## Sn2YMg (space group I-42m, no. 121), neutral interstitial Mg, cell size N_atoms = 32
BLYP results
density of states within about 0.4 eV of the Fermi level: 0.307 states/eV per atom

## ordered Sn0.5Ge2.5C (space group Cm, no. 8), C-site Al (next to 2 Ge and 2 Sn), on 1 of 8 sublattice sites
LDA results
density of states within about 0.4 eV of the Fermi level: 0.148 states/eV per atom

## In3Pt12Fe (space group P4/mmm, no. 123)
N12 results
density of states within about 0.4 eV of the Fermi level: 0.771 states/eV per atom
spin polarisation near the Fermi level: -6.16 %
largest spin moment on one atom: 3.139 μB

## CaBe2Ge2-type Co2ThP2
PBEsol results
density of states within about 0.4 eV of the Fermi level: 0.412 states/eV per atom
spin polarisation near the Fermi level: 5.00 %
largest spin moment on one atom: 0.646 μB